DFT results

## KLaMnWO6 (P21)
HSE06 results
calculated minimum direct band gap: 3.46 eV
mass density: 6.53 g/cm^3
energy above the lowest-energy combination of other phases: 6 meV per atom

## PbSnS2 (Cm)
HSE06 results
calculated minimum direct band gap: 1.36 eV

## stannite-type copper zinc tin sulfide
HSE06 results
calculated minimum direct band gap: 1.19 eV
calculated Eg (with SOC): 1.18 eV

## Cd2TeSe (P3m1)
HSE06 results
calculated minimum direct band gap: 1.07 eV
calculated Eg (with SOC): 0.78 eV

## lanthanum zirconate pyrochlore
HSE06 results
calculated minimum direct band gap: 5.60 eV
calculated Eg (with SOC): 5.57 eV

## Ag3Al5S9 (C2)
HSE06 results
calculated minimum direct band gap: 2.94 eV

## Hg2Ta2O7 pyrochlore
HSE06 results
calculated minimum direct band gap: 2.68 eV
calculated Eg (with SOC): 2.00 eV
mass density: 10.12 g/cm^3
energy above the lowest-energy combination of other phases: -16 meV per atom
experiment: band gap 1.8 eV (n-type electrode)

## W2SeS3 (Pbcm)
HSE06 results
calculated minimum direct band gap: 1.81 eV
calculated Eg (with SOC): 1.46 eV

## AgPbBiO2Te (P4/nmm)
HSE06 results
calculated minimum direct band gap: 1.40 eV

## Sm3Sc(HO2)(SeO4)4(OH)3·4H2O (P1)
HSE06 results
remark: 4f levels left out
calculated minimum direct band gap: 4.75 eV
calculated Eg (with SOC): 4.69 eV

## As6S5 (P1)
HSE06 results
calculated minimum direct band gap: 2.29 eV

## Cs2Cu3O4 (R-3m)
r2SCAN+U+rVV10 results
calculated minimum direct band gap: 2.49 eV

## LiIn2AsTe2 (P-4m2)
HSE06 results
calculated minimum direct band gap: 1.30 eV
calculated Eg (with SOC): 1.08 eV

## orthorhombic lanthanum indate (Pnma)
HSE06 results
calculated minimum direct band gap: 4.31 eV

## half-Heusler ThNiSn
HSE06 results
calculated minimum direct band gap: 0.61 eV
calculated Eg (with SOC): 0.20 eV

## MgMoS4 (P-42m)
HSE06 results
calculated minimum direct band gap: 1.77 eV

## Li2HgAl2S5 (C2)
HSE06 results
calculated minimum direct band gap: 3.50 eV

## Mg4InPTe4 (Cmc21)
HSE06 results
calculated minimum direct band gap: 2.75 eV
mass density: 3.91 g/cm^3
energy above the lowest-energy combination of other phases: 32 meV per atom

## Ba2ZrSe4 (P42/ncm)
HSE06 results
calculated minimum direct band gap: 1.21 eV
calculated Eg (with SOC): 1.08 eV

## NaCaBiMoO6 (Pna21)
HSE06 results
calculated minimum direct band gap: 3.91 eV
calculated Eg (with SOC): 3.85 eV

## willemite (zinc silicate)
HSE06 results
calculated minimum direct band gap: 4.83 eV
experiment: band gap 5.4 eV (willemite)

## ZrSi2N4 (P-3m1)
HSE06 results
calculated minimum direct band gap: 2.33 eV
calculated Eg (with SOC): 1.94 eV

## Bi2OF4 (Cmcm)
HSE06 results
calculated minimum direct band gap: 4.04 eV
calculated Eg (with SOC): 3.33 eV

## Ca2SiSe4 (Fd-3m)
r2SCAN results
calculated minimum direct band gap: 0.48 eV